Si in place of Hf at the head-to-tail 90° domain wall on (011) in polar orthorhombic (Pca21) HfO2, a twin that exchanges b and c, by the operation (a,c,b), charge 0, defect at (0, 0, 0) of the non-polar parent's cell, one defect per 74 Å² of wall, wall moving with oxygen staying in its cation tetrahedron by HSE06 on r2SCAN+rVV10 geometries (remark: not checked against measurements) => Eb of the pristine domain wall (same wall area) 0.060 eV
Li_Al substitutional defect at the 180° DW on (10-10) in wz-AlN, inversion boundary IDB* with zigzag structure, defect with q = -2, periodic wall area 93 Å² per defect, wall moved without bending by r2SCAN on r2SCAN+rVV10 geometries (remark: not checked against measurements) => Eb of the pristine domain wall (same wall area) 3.110 eV
oxygen vacancy point defect sitting on the 180° wall between ferroelectric domains, wall plane (100), in the tetragonal phase of PbTiO3, coherently strained on SrTiO3, defect in the +2 charge state at (0, 0.5, 0.5) of the non-polar reference cell, areal defect density on the wall 1/65 Å⁻², flat-wall migration by HSE06 on r2SCAN+rVV10 geometries (remark: not checked against measurements; may not be converged with the cell's length) => Eb of the pristine domain wall (same wall area) 0.402 eV
Hf_Al substitutional defect at the 180° DW on (11-20) in wz-AlN, a-plane (armchair) inversion domain boundary, q = +1, one defect in every 107 Å² of boundary, no bowing during motion by PBEsol on r2SCAN+rVV10 geometries (remark: not checked against measurements) => Eb of the pristine domain wall (same wall area) 1.873 eV
Ti_Zn substitutional defect at the 180° DW on (21-30) in wz-ZnO, IDB* structure, kink-kink separation 2.5 cells, kink-mediated wall motion using the existing kinks, defect charge state q = +2, areal density 1/(89 Å²) on the wall by HSE06 on r2SCAN+rVV10 geometries (remark: not checked against measurements) => Eb of the pristine domain wall (same wall area) 0.486 eV
La substituting for Hf paired with an O vacancy at the 180° domain wall on (100) in polar orthorhombic (Pca2₁) Hf0.5Zr0.5O2, with the tetragonal pattern reversed and the polar layers in register, cations ordered in planes that alternate along c, charge +1, defect at (0, 0, 0) and (0.25, -0.25, -0.25) of the non-polar parent's cell, 3-fold O site, one defect per 51 Å² of wall, wall moving with oxygen crossing the cation plane by PBEsol on r2SCAN+rVV10 geometries (remark: not checked against measurements) => Eb of the pristine domain wall (same wall area) 0.116 eV
Al substituting for Hf paired with an O vacancy at the 180° domain wall on (010) in polar orthorhombic (Pca2₁) Hf0.5Zr0.5O2, tetragonal pattern maintained, in-register polar layers, cation planes alternating along the c axis, defect charge +1, sites (0, 0, 0) and (-0.25, -0.25, -0.25) in nonpolar parent coordinates, O site with CN = 3, DW area per defect 53 Å², DW motion keeping each O in its cation tetrahedron by PBEsol on r2SCAN+rVV10 geometries (remark: not checked against measurements) => Eb of the pristine domain wall (same wall area) 0.127 eV
N in place of O at the 180° domain wall on (010) in polar orthorhombic (Pca21) HfO2, with the tetragonal pattern reversed and the polar layers in register, which is locally Pbca, charge -1, defect at (0.25, 0.75, 0.25) of the non-polar parent's cell, 3-fold O site, one defect per 53 Å² of wall, wall moving with oxygen staying in its cation tetrahedron by LDA on r2SCAN+rVV10 geometries (remark: not checked against measurements) => Eb of the pristine domain wall (same wall area) 1.975 eV
Si substituting for Hf at the 180° domain wall on (010) in ferroelectric orthorhombic (Pca2_1) Hf0.5Zr0.5O2, with the tetragonal pattern kept and the polar layers in register, cations ordered in planes that alternate along c, at +1% biaxial strain across the polar axis, charge 0, defect at (0, 0, 0) of the non-polar parent's cell, one defect per 53 Å² of wall, wall moving with oxygen staying in its cation tetrahedron by PBEsol on r2SCAN+rVV10 geometries (remark: not checked against measurements) => Eb of the pristine domain wall (same wall area) 0.179 eV
Y substituting for Hf paired with an O vacancy at the 180° domain wall on (100) in polar orthorhombic (Pca2₁) HfO2, with the tetragonal pattern reversed and the polar layers in register, charge +1, defect at (0, 0, 0) and (-0.25, -0.25, 0.25) of the non-polar parent's cell, 3-fold O site, one defect per 51 Å² of wall, wall moving with oxygen crossing the cation plane by HSE06 on r2SCAN+rVV10 geometries (remark: not checked against measurements) => Eb of the pristine domain wall (same wall area) 0.097 eV
Mg substituting for Al paired with an N vacancy at the 180° domain wall on (10-10) in wurtzite AlN, IDB*-type inversion domain wall (zigzag), defect in the +2 charge state at (0.333, 0.667, 0) and (0.333, 0.667, -0.5) of the non-polar reference cell, areal defect density 1/93 Å⁻², flat-wall migration by r2SCAN on r2SCAN+rVV10 geometries (remark: not checked against measurements) => Eb of the pristine domain wall (same wall area) 3.110 eV
N substituting for O at the 180° domain wall on (100) in ferroelectric orthorhombic (Pca2_1) ZrO2, wall without tetragonal-mode reversal or polar-layer shift, moving with O kept inside its metal tetrahedron, one q = -1 defect per 51 Å² of wall, located at (0.25, 0.75, 0.25) in the non-polar parent cell, 3-fold O site by HSE06 on r2SCAN+rVV10 geometries (remark: not checked against measurements; depends on the cell's width) => Eb of the pristine domain wall (same wall area) 0.210 eV
Ti_Al substitutional defect at the 180° DW on (10-10) in wz-AlN, inversion boundary IDB* with zigzag structure, defect with q = +1, periodic wall area 93 Å² per defect, wall moved without bending by LDA on r2SCAN+rVV10 geometries (remark: not checked against measurements) => Eb of the pristine domain wall (same wall area) 2.976 eV
Y in place of Hf paired with a vacancy of O at the 180° domain wall on (010) in polar orthorhombic (Pca21) Hf0.5Zr0.5O2, with the tetragonal pattern reversed and the polar layers in register, which is locally Pbca, cations ordered in planes that alternate along c, charge +1, defect at (0, 0, 0) and (-0.25, -0.25, 0.25) of the non-polar parent's cell, 3-fold O site, one defect per 53 Å² of wall, wall moving with oxygen crossing the cation plane by r2SCAN+rVV10 (remark: not checked against measurements) => Eb of the pristine domain wall (same wall area) 0.743 eV
O vacancy at the 180° domain wall on (010) in polar orthorhombic (Pca2₁) Hf0.5Zr0.5O2, cations ordered in alternating (001) layers, wall conserving the tetragonal pattern and polar-layer registry, q = +2 defect on a 3-coordinate O site, (0.25, 0.75, 0.25) in the paraelectric parent cell, one per 53 Å² of wall, switching path with O inside its cation tetrahedron throughout by HSE06 on r2SCAN+rVV10 geometries (remark: not checked against measurements) => Eb of the pristine domain wall (same wall area) 0.145 eV
O_N substitutional defect at the 180° DW on (21-30) in wz-AlN, IDB* structure, kink-kink separation 2.5 cells, kink-mediated wall motion using the existing kinks, defect charge state q = +1, areal density 1/(123 Å²) on the wall by HSE06 on r2SCAN+rVV10 geometries (remark: not checked against measurements) => Eb of the pristine domain wall (same wall area) 1.497 eV
Sr_Al substitutional defect at the 180° DW on (11-20) in wz-AlN, a-plane (armchair) inversion domain boundary, q = -1, one defect in every 107 Å² of boundary, no bowing during motion by LDA on r2SCAN+rVV10 geometries (remark: not checked against measurements) => Eb of the pristine domain wall (same wall area) 1.946 eV
Yb_Li at the 180° (11-20) DW in R3c-LiNbO3, wall of Y type, charge +2, defect at (0.25, 0.25, 0.25) in the non-polar parent phase's rhombohedral cell, coverage of one defect per 82 Å² of wall by HSE06 on r2SCAN+rVV10 geometries (remark: not checked against measurements) => Eb of the pristine domain wall (same wall area) 0.219 eV
Zn_Ga substitutional defect at the 180° DW on (10-10) in wz-GaN, inversion boundary IDB* with zigzag structure, defect with q = -1, periodic wall area 99 Å² per defect, wall moved without bending by r2SCAN+rVV10 (remark: not checked against measurements) => Eb of the pristine domain wall (same wall area) 3.439 eV
Gd in place of Hf paired with a vacancy of O at the 180° domain wall on (010) in polar orthorhombic (Pca21) Hf0.5Zr0.5O2, with the tetragonal pattern kept and the polar layers in register, cations ordered in planes that alternate along c, charge +1, defect at (0, 0, 0) and (0.25, -0.25, 0.25) of the non-polar parent's cell, 3-fold O site, one defect per 53 Å² of wall, wall moving with oxygen staying in its cation tetrahedron by LDA on r2SCAN+rVV10 geometries (remark: not checked against measurements) => Eb of the pristine domain wall (same wall area) 0.080 eV
F in place of N at the 180° domain wall on (10-10) in wurtzite GaN, the zigzag inversion boundary IDB*, charge +2, one defect per 99 Å² of wall, wall moving held flat by r2SCAN+rVV10 (remark: not checked against measurements) => Eb of the pristine domain wall (same wall area) 3.439 eV
N substituting for O at the 180° domain wall on (010) in ferroelectric orthorhombic (Pca2_1) Hf0.5Zr0.5O2, with the tetragonal pattern kept and the polar layers in register, cations ordered in planes that alternate along c, at +1% biaxial strain across the polar axis, charge -1, defect at (0.25, 0.75, 0.25) of the non-polar parent's cell, 3-fold O site, one defect per 53 Å² of wall, wall moving with oxygen staying in its cation tetrahedron by r2SCAN on r2SCAN+rVV10 geometries (remark: not checked against measurements) => Eb of the pristine domain wall (same wall area) 0.203 eV
Ga vacancy complexed with substitutional O on the N site at the 180° (10-10) domain wall in wurtzite GaN, IDB*-type inversion domain wall (zigzag), defect in the -2 charge state at (0.333, 0.667, 0) and (0.333, 0.667, -0.5) of the non-polar reference cell, areal defect density 1/99 Å⁻², flat-wall migration by r2SCAN on r2SCAN+rVV10 geometries (remark: not checked against measurements) => Eb of the pristine domain wall (same wall area) 3.418 eV
Nb_Ga substitutional defect at the 180° DW on (21-30) in wz-GaN, IDB* structure, kink-kink separation 2.5 cells, kink-mediated wall motion using the existing kinks, defect charge state q = +2, areal density 1/(87 Å²) on the wall by HSE06 on r2SCAN+rVV10 geometries (remark: not checked against measurements) => Eb of the pristine domain wall (same wall area) 1.137 eV